With r²SCAN, we obtain for an isolated 3.03 nm thick (110) slab of copper (Fm-3m) (24 atomic layers, 300 K, current along [1-10], by projection on atomic spheres) a share of the ballistic conductance (layer 1 from the top) of 4.0 %, a share of the ballistic conductance (layer 2 from the top) of 4.2 %, a share of the ballistic conductance (layer 3 from the top) of 4.1 %, a share of the ballistic conductance (layer 4 from the top) of 4.0 %, a share of the ballistic conductance (layer 5 from the top) of 4.4 % and a share of the ballistic conductance (layer 6 from the top) of 4.1 %.
With r²SCAN, we obtain for an isolated 0.73 nm thick (111) slab of molybdenum (Im-3m) (8 atomic layers, with 5.8 H atoms/nm² adsorbed in an ordered layer on the top face, 300 K, current along [10-1], by projection on atomic spheres) a share of the ballistic conductance (on the adsorbed H) of 0.2 %, a share of the ballistic conductance (layer 1 from the top) of 14.2 %, a share of the ballistic conductance (layer 2 from the top) of 7.8 %, a share of the ballistic conductance (layer 3 from the top) of 14.1 %, a share of the ballistic conductance (layer 4 from the top) of 5.8 % and a share of the ballistic conductance (layer 5 from the top) of 10.2 %.
Calculations on an isolated 1.17 nm thick (001) slab of molybdenum disilicide (I4/mmm) (9 atomic layers, both faces Si-terminated and cut 1.29 Å above the next Mo layer, with 9.7 Cl atoms/nm² adsorbed in an ordered layer on the top face, 300 K, current along [010], by projection on atomic spheres) with r²SCAN (remark: the adsorbed atoms are so close that they probably repel and overlap) yield a share of the ballistic conductance (on the adsorbed Cl) of 2.9 %, a share of the ballistic conductance (layer 1 from the top, Si) of 2.3 %, a share of the ballistic conductance (layer 2 from the top, Mo) of 40.7 %, a share of the ballistic conductance (layer 3 from the top, Si) of 1.0 %, a share of the ballistic conductance (layer 4 from the top, Si) of 1.8 % and a share of the ballistic conductance (layer 5 from the top, Mo) of 15.9 %.
With r²SCAN, we obtain for an isolated 0.62 nm thick (111) slab of nickel disilicide (Fm-3m) (6 atomic layers, both faces Si-terminated and cut 0.78 Å above the next Ni layer, with 8 F atoms/nm² adsorbed in an ordered layer on the top face, 300 K, current along [10-1], by projection on atomic spheres) a share of the ballistic conductance (on the adsorbed F) of 3.3 %, a share of the ballistic conductance (layer 1 from the top, Si) of 8.4 %, a share of the ballistic conductance (layer 2 from the top, Ni) of 33.1 %, a share of the ballistic conductance (layer 3 from the top, Si) of 7.2 %, a share of the ballistic conductance (layer 4 from the top, Si) of 7.8 % and a share of the ballistic conductance (layer 5 from the top, Ni) of 30.0 %.